Relaxed structures from a DFT study of the Al vacancy at the Al core of the 30° Shockley partial in AlAs (F-43m)

They can include metastable forms and reference structures, such as a clean host or a free molecule. Learned potentials proposed many of the starting structures, and made any amorphous part.

The defect in the dipole's cell (Al287As288, charge -3), relaxed in r2SCAN:
575
Lattice="21.4726 -19.6914 0.9582 20.3661 19.6914 -0.876 0 0 16.0645" pbc="T T T"
As 12.51 9.421 -0.376
Al 14.843 10.232 -0.254
Al 28.773 10.234 -0.314
As 17.216 6.143 -0.205
As 24.185 6.132 -0.177
Al 26.499 6.945 -0.232
Al 19.541 6.953 -0.173
As 19.513 9.412 -0.187
As 26.465 9.403 -0.235
Al 21.834 10.226 -0.182
As 14.874 12.696 -0.228
Al 17.205 13.516 -0.153
Al 24.15 13.503 -0.177
Al 17.287 3.686 -0.139
Al 24.255 3.671 -0.121
As 21.835 12.685 -0.146
As 17.275 15.974 -0.063
As 24.171 15.961 -0.1
Al 15.244 0.411 0.038
Al 22.067 0.392 0.026
Al 19.607 16.818 -0.041
As 12.996 -0.463 0.126
Al 26.889 -2.873 0.221
Al 13.026 -2.93 0.28
As 29.327 -6.957 0.382
As 31.686 -3.601 0.369
Al 10.753 -6.312 0.464
Al 31.646 -6.09 0.473
As 10.782 -3.898 0.469
As 8.405 -7.014 0.592
Al 6.104 -2.894 0.711
Al 34.037 -2.82 0.827
As 6.149 -0.424 0.849
Al 3.911 0.462 0.956
As 41.281 -0.416 1.063
Al 38.982 0.429 1.13
As 34.211 -0.377 1.228
As 4.232 2.897 1.204
Al 6.588 3.705 1.273
As 6.645 6.157 1.371
Al 34.547 3.754 1.475
As 34.588 6.2 1.512
As 32.237 3.019 1.634
Al 8.982 6.942 1.553
Al 11.33 10.265 1.608
As 11.44 2.819 1.665
As 13.705 6.14 1.708
Al 29.957 7.007 1.657
As 29.94 9.454 1.676
As 9.598 -0.614 1.755
Al 13.763 3.68 1.784
Al 27.722 3.679 1.826
As 20.706 6.134 1.842
As 27.662 6.143 1.769
Al 23.024 6.947 1.831
Al 16.035 6.956 1.79
As 16.021 9.417 1.766
As 22.993 9.406 1.822
Al 18.348 10.232 1.82
Al 25.309 10.219 1.781
As 25.3 12.676 1.814
As 30.079 -0.432 1.917
As 18.456 2.861 1.892
As 25.419 2.857 1.892
Al 20.776 3.674 1.902
As 18.364 12.692 1.856
Al 20.687 13.516 1.873
Al 23.06 16.814 1.936
As 23.252 -0.426 2.036
Al 25.556 0.394 2
As 20.74 15.974 1.959
As 23.404 -10.169 2.109
Al 21.206 -6.192 2.138
As 16.307 -0.42 2.1
Al 11.79 0.404 2.053
Al 18.613 0.403 2.052
As 18.768 -16.807 2.207
Al 21.08 -15.932 2.165
As 21.158 -13.493 2.226
Al 18.905 -9.475 2.174
As 21.075 -3.705 2.183
Al 16.455 -2.886 2.205
Al 23.387 -2.894 2.168
Al 16.538 -12.678 2.295
Al 23.474 -12.568 2.264
As 16.543 -10.228 2.337
Al 25.697 -9.483 2.337
As 18.854 -6.988 2.26
As 25.788 -6.995 2.274
Al 14.2 -6.178 2.346
As 14.147 -3.712 2.307
As 28.091 -3.7 2.268
Al 30.405 -2.84 2.304
Al 32.21 0.667 2.302
Al 28.092 -6.17 2.36
Al 9.569 -3.015 2.395
As 30.488 -10.274 2.465
Al 11.903 -9.456 2.464
As 11.887 -7.004 2.496
As 32.834 -6.946 2.512
Al 7.244 -6.205 2.612
Al 35.174 -6.157 2.728
As 7.256 -3.754 2.667
Al 7.502 0.423 2.735
As 35.238 -3.696 2.816
Al 37.591 -2.878 2.91
As 2.843 -0.417 2.972
Al 0.551 0.44 3.031
As 37.82 -0.426 3.114
Al 35.517 0.38 3.216
As 7.819 2.829 3.265
As 35.669 2.86 3.443
Al 33.438 6.997 3.538
Al 10.185 3.597 3.605
As 10.18 6.079 3.59
As 12.511 9.419 3.64
Al 31.143 3.822 3.674
As 31.103 6.257 3.662
Al 12.505 6.943 3.694
Al 28.783 10.244 3.699
As 14.944 2.855 3.832
As 28.886 2.857 3.823
As 17.211 6.135 3.812
As 24.19 6.135 3.837
Al 19.537 6.949 3.844
Al 26.503 6.956 3.781
As 19.515 9.41 3.829
As 26.471 9.415 3.78
Al 14.842 10.237 3.763
Al 21.836 10.229 3.834
As 14.866 12.702 3.79
Al 24.165 13.513 3.838
As 21.946 2.856 3.919
Al 17.276 3.674 3.882
Al 24.254 3.673 3.892
As 21.846 12.691 3.869
Al 17.198 13.516 3.866
As 24.219 15.977 3.913
As 26.684 -0.428 4.042
Al 22.092 0.394 4.031
Al 28.986 0.375 3.961
As 17.258 15.975 3.961
Al 19.588 16.814 3.979
As 19.792 -0.421 4.056
Al 15.09 0.404 4.075
As 22.223 -16.8 4.166
Al 17.608 -15.976 4.226
Al 24.554 -15.96 4.182
Al 20.006 -12.678 4.236
Al 22.396 -9.478 4.183
As 22.297 -6.991 4.238
Al 17.697 -6.178 4.249
As 17.613 -3.708 4.212
As 24.567 -3.711 4.206
Al 19.924 -2.887 4.17
Al 26.882 -2.885 4.239
As 12.749 -0.431 4.189
As 17.679 -13.519 4.294
As 24.623 -13.52 4.256
Al 26.945 -12.694 4.333
As 20.021 -10.228 4.262
As 26.998 -10.237 4.34
Al 15.39 -9.436 4.343
As 15.367 -6.977 4.341
Al 24.612 -6.187 4.263
Al 12.967 -2.889 4.298
As 13.071 -10.252 4.444
As 29.337 -6.95 4.392
As 31.703 -3.59 4.38
Al 29.315 -9.431 4.454
Al 10.698 -6.153 4.487
Al 31.657 -6.083 4.485
As 10.649 -3.659 4.5
As 8.397 -6.993 4.608
Al 6.177 -2.895 4.721
Al 34.077 -2.849 4.829
As 6.439 -0.432 4.815
Al 4.096 0.421 4.944
Al 32.28 0.667 4.891
As 41.216 -0.417 5.093
Al 38.92 0.427 5.165
As 4.269 2.869 5.215
As 34.422 -0.442 5.26
Al 6.612 3.684 5.273
As 6.665 6.142 5.377
Al 34.572 3.759 5.476
As 34.6 6.206 5.53
Al 8.998 6.938 5.564
Al 11.341 10.267 5.626
As 11.397 2.789 5.706
As 32.282 3 5.654
As 13.694 6.122 5.729
Al 29.951 7.015 5.686
As 29.936 9.46 5.697
Al 13.74 3.655 5.81
Al 27.712 3.682 5.815
As 27.657 6.146 5.782
Al 16.028 6.947 5.805
Al 23.025 6.945 5.846
As 16.018 9.41 5.779
As 22.991 9.404 5.838
Al 18.346 10.228 5.834
Al 25.306 10.214 5.798
As 25.295 12.67 5.835
As 18.461 2.861 5.906
As 25.41 2.855 5.905
Al 20.78 3.673 5.917
As 20.707 6.133 5.857
As 18.366 12.688 5.868
Al 20.688 13.514 5.884
Al 23.065 16.815 5.937
As 30.274 -0.365 5.959
Al 18.626 0.403 6.037
Al 25.524 0.392 6.031
As 20.745 15.973 5.965
As 16.327 -0.427 6.054
As 23.228 -0.433 6.064
As 18.749 -16.808 6.224
Al 21.071 -15.963 6.184
Al 21.16 -6.178 6.241
As 21.075 -3.707 6.199
Al 16.452 -2.89 6.205
Al 23.39 -2.897 6.195
As 21.143 -13.512 6.256
Al 16.548 -12.681 6.316
Al 23.474 -12.684 6.263
As 23.484 -10.232 6.291
Al 18.879 -9.433 6.275
Al 25.812 -9.44 6.336
As 18.829 -6.97 6.284
As 25.811 -6.969 6.305
Al 14.202 -6.18 6.346
As 14.145 -3.718 6.285
As 28.116 -3.674 6.281
Al 30.439 -2.801 6.316
Al 11.66 0.39 6.271
As 16.545 -10.228 6.35
Al 11.901 -9.458 6.449
As 11.889 -7.009 6.443
Al 28.134 -6.147 6.377
As 30.502 -10.277 6.484
As 32.834 -6.944 6.53
Al 7.239 -6.218 6.64
Al 9.541 -3.013 6.632
As 7.233 -3.771 6.722
Al 35.172 -6.154 6.754
As 35.226 -3.693 6.858
Al 37.576 -2.87 6.939
As 2.871 -0.414 6.919
Al 0.573 0.434 7.002
Al 7.369 0.444 6.959
As 37.77 -0.414 7.174
As 9.541 -0.606 7.254
Al 35.468 0.44 7.304
As 7.783 2.86 7.305
As 35.668 2.897 7.473
Al 10.165 3.613 7.637
As 10.175 6.089 7.611
Al 33.435 7.005 7.554
Al 31.123 3.759 7.666
As 31.114 6.212 7.668
Al 12.505 6.945 7.711
As 12.517 9.421 7.657
Al 28.77 10.234 7.718
As 14.966 2.857 7.845
As 28.853 2.882 7.829
As 17.215 6.144 7.827
Al 26.498 6.944 7.8
As 19.513 9.412 7.846
As 26.463 9.402 7.797
Al 14.848 10.233 7.779
As 14.875 12.697 7.805
Al 29.022 0.428 7.913
As 21.943 2.851 7.938
Al 17.285 3.687 7.894
Al 24.255 3.669 7.911
As 24.184 6.13 7.855
Al 19.54 6.953 7.859
Al 21.833 10.226 7.85
As 21.834 12.685 7.886
Al 17.206 13.516 7.88
Al 24.149 13.502 7.856
As 24.171 15.96 7.933
As 26.723 -0.418 8.031
As 17.275 15.974 7.969
Al 19.608 16.816 7.992
As 19.757 -0.425 8.078
Al 15.242 0.411 8.07
Al 22.067 0.388 8.059
As 22.23 -16.804 8.178
Al 24.564 -15.972 8.185
As 17.594 -3.699 8.231
As 24.578 -3.701 8.226
Al 19.912 -2.891 8.197
As 12.995 -0.462 8.158
Al 17.615 -15.975 8.255
As 17.678 -13.517 8.319
As 24.63 -13.522 8.273
Al 20.003 -12.693 8.282
Al 26.962 -12.714 8.34
As 20.008 -10.237 8.308
Al 22.341 -9.437 8.306
As 22.307 -6.971 8.283
Al 17.674 -6.166 8.296
Al 24.632 -6.171 8.305
Al 13.024 -2.929 8.312
Al 26.898 -2.876 8.254
As 26.995 -10.25 8.363
Al 15.385 -9.43 8.369
As 15.347 -6.969 8.361
As 29.336 -6.954 8.415
As 31.688 -3.599 8.402
As 13.057 -10.23 8.458
Al 29.321 -9.434 8.468
Al 10.752 -6.311 8.497
Al 31.658 -6.087 8.506
As 10.781 -3.898 8.502
As 8.404 -7.014 8.625
Al 6.105 -2.897 8.743
Al 34.04 -2.818 8.859
As 6.152 -0.428 8.882
Al 3.913 0.452 8.989
As 41.282 -0.416 9.098
Al 38.981 0.425 9.163
As 4.238 2.886 9.24
As 34.213 -0.374 9.259
Al 6.594 3.695 9.305
As 6.654 6.149 9.408
Al 34.549 3.754 9.51
As 34.591 6.202 9.545
Al 8.993 6.939 9.586
Al 11.34 10.266 9.641
As 11.441 2.819 9.699
As 32.239 3.022 9.667
As 13.706 6.14 9.743
Al 29.957 7.006 9.689
As 29.938 9.454 9.707
As 9.599 -0.614 9.788
Al 13.764 3.68 9.817
As 27.662 6.142 9.801
Al 16.036 6.957 9.823
As 16.022 9.418 9.801
Al 25.308 10.219 9.814
As 25.3 12.676 9.846
As 18.456 2.861 9.922
As 25.418 2.855 9.924
Al 20.775 3.673 9.934
Al 27.722 3.678 9.858
As 20.706 6.133 9.874
Al 23.024 6.947 9.863
As 22.992 9.406 9.854
Al 18.348 10.233 9.853
As 18.364 12.693 9.889
Al 20.687 13.516 9.906
As 30.079 -0.43 9.95
Al 25.556 0.392 10.036
As 20.74 15.974 9.992
Al 23.059 16.814 9.969
As 16.306 -0.421 10.133
As 23.251 -0.43 10.069
Al 11.79 0.404 10.086
Al 18.611 0.403 10.085
As 18.764 -16.809 10.243
Al 21.082 -15.965 10.207
As 21.078 -3.705 10.215
Al 16.451 -2.885 10.246
Al 23.395 -2.894 10.222
As 21.148 -13.515 10.287
Al 16.542 -12.684 10.347
Al 23.479 -12.692 10.297
As 23.482 -10.239 10.325
Al 18.878 -9.434 10.347
As 18.831 -6.97 10.306
As 25.802 -6.978 10.336
Al 21.162 -6.177 10.312
As 14.144 -3.71 10.34
As 28.091 -3.695 10.305
Al 30.409 -2.837 10.338
Al 32.211 0.668 10.335
As 16.543 -10.231 10.367
Al 25.809 -9.447 10.369
Al 14.198 -6.174 10.386
Al 28.123 -6.161 10.402
Al 9.569 -3.015 10.429
As 30.498 -10.276 10.503
Al 11.901 -9.455 10.496
As 11.886 -7.004 10.528
As 32.836 -6.945 10.547
Al 7.244 -6.205 10.645
As 7.256 -3.754 10.701
Al 35.176 -6.156 10.761
As 35.239 -3.695 10.848
Al 7.502 0.422 10.769
Al 37.591 -2.877 10.944
As 2.843 -0.418 11.007
As 37.821 -0.425 11.149
Al 0.551 0.439 11.068
Al 35.518 0.381 11.249
As 7.818 2.828 11.301
As 35.669 2.86 11.478
Al 10.184 3.597 11.638
As 10.179 6.079 11.626
Al 33.438 6.997 11.575
Al 31.143 3.823 11.707
As 31.103 6.257 11.693
Al 12.505 6.943 11.728
As 12.511 9.419 11.676
Al 28.783 10.244 11.731
As 17.211 6.134 11.845
Al 26.503 6.956 11.813
As 26.471 9.415 11.811
Al 14.841 10.237 11.797
As 14.866 12.703 11.824
As 14.944 2.855 11.865
As 28.886 2.857 11.855
Al 17.276 3.674 11.914
Al 24.255 3.674 11.925
As 24.19 6.135 11.869
Al 19.537 6.949 11.876
As 19.515 9.41 11.862
Al 21.836 10.229 11.867
As 21.847 12.691 11.901
Al 17.198 13.517 11.899
Al 24.165 13.513 11.871
As 24.218 15.977 11.947
Al 28.986 0.375 11.995
As 21.946 2.856 11.95
As 17.258 15.975 11.994
Al 19.588 16.816 12.013
As 19.792 -0.421 12.082
As 26.685 -0.428 12.077
Al 15.09 0.404 12.109
Al 22.093 0.394 12.068
As 22.223 -16.8 12.211
Al 24.555 -15.961 12.214
As 17.613 -3.708 12.246
Al 19.924 -2.886 12.221
As 12.749 -0.431 12.223
Al 17.608 -15.976 12.27
As 17.679 -13.519 12.34
As 24.621 -13.521 12.31
Al 20.006 -12.678 12.323
As 22.297 -6.991 12.327
Al 17.697 -6.177 12.339
Al 24.611 -6.185 12.349
As 24.567 -3.711 12.251
Al 12.967 -2.889 12.335
Al 26.882 -2.884 12.283
Al 26.943 -12.694 12.361
As 20.02 -10.229 12.352
As 26.992 -10.236 12.391
Al 22.395 -9.478 12.426
Al 15.39 -9.435 12.393
As 15.367 -6.977 12.375
As 29.335 -6.949 12.437
As 31.702 -3.591 12.414
As 13.071 -10.252 12.471
Al 29.311 -9.43 12.484
Al 10.698 -6.152 12.521
Al 31.657 -6.083 12.521
As 10.649 -3.659 12.533
As 8.397 -6.993 12.64
Al 6.176 -2.893 12.755
As 6.436 -0.429 12.849
Al 34.076 -2.849 12.862
Al 32.28 0.666 12.924
Al 4.094 0.431 12.978
As 41.216 -0.417 13.128
Al 38.921 0.431 13.2
As 34.422 -0.443 13.292
As 4.263 2.878 13.252
Al 6.605 3.694 13.305
As 6.653 6.15 13.413
Al 34.57 3.759 13.512
As 34.597 6.204 13.563
Al 8.986 6.942 13.595
As 11.396 2.79 13.74
As 32.28 2.998 13.686
Al 29.952 7.016 13.719
As 29.937 9.46 13.728
Al 11.33 10.267 13.658
Al 13.739 3.655 13.843
Al 27.713 3.684 13.848
As 13.693 6.122 13.762
As 27.658 6.147 13.814
Al 16.027 6.946 13.838
As 16.017 9.41 13.813
Al 25.308 10.215 13.831
As 18.462 2.861 13.937
As 25.411 2.858 13.937
Al 20.78 3.673 13.949
As 20.708 6.133 13.889
Al 23.026 6.945 13.878
As 22.992 9.404 13.87
Al 18.346 10.228 13.867
As 18.366 12.688 13.901
As 25.295 12.67 13.868
Al 20.688 13.515 13.917
As 30.274 -0.366 13.992
As 20.746 15.974 13.997
Al 23.064 16.82 13.97
As 16.328 -0.427 14.086
As 23.229 -0.429 14.097
Al 18.627 0.402 14.07
Al 25.524 0.395 14.067
Al 21.07 -15.931 14.227
As 21.072 -3.706 14.23
Al 16.456 -2.891 14.245
Al 23.383 -2.895 14.247
As 18.753 -16.806 14.261
As 21.153 -13.492 14.319
Al 23.469 -12.56 14.298
As 18.853 -6.986 14.33
As 14.148 -3.719 14.318
As 28.115 -3.678 14.317
Al 30.434 -2.803 14.349
Al 11.66 0.39 14.305
Al 16.544 -12.674 14.37
As 16.544 -10.225 14.383
Al 18.908 -9.471 14.449
Al 25.69 -9.475 14.366
As 25.794 -6.983 14.365
Al 14.204 -6.183 14.386
Al 21.205 -6.187 14.411
Al 28.102 -6.155 14.418
As 30.488 -10.274 14.519
As 23.386 -10.169 14.511
Al 11.902 -9.459 14.481
As 11.889 -7.01 14.475
As 32.831 -6.944 14.564
Al 7.239 -6.217 14.673
Al 9.541 -3.012 14.666
Al 35.169 -6.155 14.787
As 7.233 -3.77 14.755
As 35.225 -3.693 14.89
Al 37.575 -2.869 14.971
As 2.87 -0.409 14.952
Al 0.573 0.446 15.035
Al 7.369 0.449 14.992
As 37.77 -0.414 15.207
As 9.54 -0.605 15.286
Al 35.466 0.438 15.337
As 7.778 2.865 15.337
As 35.665 2.891 15.506
As 10.168 6.092 15.643
Al 33.433 7.005 15.587
Al 10.16 3.616 15.668
Al 31.123 3.76 15.698
As 31.112 6.212 15.7
Al 12.499 6.946 15.743
Al 29.023 0.432 15.945
As 14.966 2.857 15.877
As 28.854 2.885 15.861
As 21.944 2.855 15.97
As 19.757 -0.42 16.11
As 26.727 -0.413 16.062
As 22.23 -16.797 16.211
Al 24.554 -15.932 16.218
Al 19.919 -2.887 16.229
Al 17.609 -15.968 16.288
As 24.606 -13.494 16.305
Al 19.978 -12.565 16.316
As 20.21 -10.172 16.342
As 22.306 -7.181 16.308
Al 17.693 -6.178 16.328
Al 24.502 -6.194 16.334
As 17.599 -3.702 16.263
As 24.585 -3.706 16.257
As 17.684 -13.524 16.353
Al 26.929 -12.69 16.372
As 26.961 -10.235 16.393
Al 15.385 -9.438 16.402
As 15.353 -6.972 16.394
As 13.053 -10.231 16.49
Al 29.279 -9.438 16.498
